1. Sr2(AsO4)Cl (space group P21/c): DFT-r2SCAN bulk modulus 31 GPa
2. Ni7AlP (space group Pmmm), (101) surface, no spin: DFT (LDA) work function Φ 4.91 eV